Simulation summary

GGA-PBEsol run on Al₂PSb in #26, -1% (001) biaxial strain finished: strain energy = 2.354 meV/atom, average of the two in-plane principal stresses (tension taken as positive) = -1.520 GPa
PET-MAD-S 1.6 (machine-learned potential) run on B2 PdAl in Pm-3m, -1.2% biaxial strain in the (001) plane finished: strain energy = 1.557 meV/atom, average of the two in-plane principal stresses (tension taken as positive) = -1.423 GPa
PET-OMAD-S (machine-learned potential) run on chalcopyrite cadmium silicon phosphide, +1.5% [100] uniaxial strain finished: strain energy = 1.136 meV/atom, uniaxial stress (+ tensile, − compressive) = 1.101 GPa
SevenNet-0 (machine-learned potential) run on TiHf₃O₈ in #12, -0.8% (001) biaxial strain finished: strain energy = 1.344 meV/atom, average of the two in-plane principal stresses (tension taken as positive) = -2.213 GPa
optPBE-vdW run on AlBN2 in Pmc21, -3.6% biaxial strain in the (100) plane, other dimensions held finished: strain energy = 49.88 meV/atom, average of the two in-plane principal stresses (tension taken as positive) = -28.61 GPa
Stillinger-Weber (force field) run on 4H-ZnS in P63mc, -0.8% uniaxial strain along [0001] finished: strain energy = 0.253 meV/atom, uniaxial stress (+ tensile, − compressive) = -0.528 GPa
vdW-DF-cx run on Sn₂Rh in #140, +2% (001) biaxial strain (remark: doubtful) finished: strain energy = 11.07 meV/atom
BLYP+D3(BJ) run on Mg₂SeTe in #156, -1.5% (0001) biaxial strain finished: strain energy = 3.268 meV/atom, average of the two in-plane principal stresses (tension taken as positive) = -1.249 GPa
SevenNet-0 (machine-learned potential) run on HgSc2Se2Te2 in C2, +3% biaxial strain in the (001) plane finished: strain energy = 6.528 meV/atom, average of the two in-plane principal stresses (tension taken as positive) = 0.974 GPa
PET-OMAD-S (machine-learned potential) run on Ca2Os2Ge2C in C2/m, +2.4% shear strain between [010] and [001] finished: strain energy = 1.803 meV/atom, shear stress σs = 1.336 GPa
r²SCAN run on Zn₂CdMgO₄ in #65, shear strain of +1.5% between the [010] and [001] directions finished: strain energy = 0.061 meV/atom, shear stress σs = 0.308 GPa
GFN1-xTB (tight binding) run on ZnBe₃Se₄ in #215, +0.5% (110) biaxial strain finished: strain energy = 0.496 meV/atom, average of the two in-plane principal stresses (tension taken as positive) = 0.840 GPa
N12 run on zinc-blende mercury selenide, -1% [111] uniaxial strain finished: strain energy = 0.555 meV/atom, uniaxial stress (+ tensile, − compressive) = -0.565 GPa
MACE-MPA-0 (machine-learned potential) run on δ-Al3Ni2 in P-3m1, -1% uniaxial strain along [11-20] finished: strain energy = 0.912 meV/atom, uniaxial stress (+ tensile, − compressive) = -2.102 GPa
r2SCAN+SOC run on Zn₂La₂PSbO₂ in #99, +1.5% [100] uniaxial strain finished: strain energy = 1.924 meV/atom, uniaxial stress (+ tensile, − compressive) = 2.060 GPa
r2SCAN+SOC run on lead titanate in #11, +3% (100) biaxial strain finished: strain energy = 8.504 meV/atom, average of the two in-plane principal stresses (tension taken as positive) = 2.910 GPa
PET-MAD-S 1.6 (machine-learned potential) run on LiScBaSSe₂ in #63, +2% (100) biaxial strain finished: strain energy = 5.955 meV/atom, average of the two in-plane principal stresses (tension taken as positive) = 1.995 GPa
EAM (force field) run on Heusler TiCo2Al in Fm-3m, +2.4% biaxial strain in the (001) plane finished: strain energy = -0.144 meV/atom, average of the two in-plane principal stresses (tension taken as positive) = 0.263 GPa
PET-OMAD-S (machine-learned potential) run on Al₂GaIn₅O₁₂ in #1, +1% (100) biaxial strain finished: strain energy = 1.697 meV/atom, average of the two in-plane principal stresses (tension taken as positive) = 2.335 GPa
PET-OMat-S (machine-learned potential) run on GaCoBa₂ in #160, +1% [112̄0] uniaxial strain finished: strain energy = 0.227 meV/atom, uniaxial stress (+ tensile, − compressive) = 0.200 GPa
r2SCAN+D3(BJ) run on MoSTe in R3m, +1% biaxial strain in the (0001) plane finished: strain energy = 2.539 meV/atom, average of the two in-plane principal stresses (tension taken as positive) = 2.033 GPa
EAM (force field) run on PtNi in #166, +2.25% (101̄0) biaxial strain finished: strain energy = 10.01 meV/atom, average of the two in-plane principal stresses (tension taken as positive) = 5.529 GPa
r²SCAN run on Al₂GaP₂As in #119, +3% (001) biaxial strain finished: strain energy = 15.14 meV/atom, average of the two in-plane principal stresses (tension taken as positive) = 3.738 GPa
r2SCAN+D3(BJ) run on Bi₄CaSrO₈ in #8, +2.4% equibiaxial strain in (100), other strain components zero finished: strain energy = 6.408 meV/atom, average of the two in-plane principal stresses (tension taken as positive) = 2.338 GPa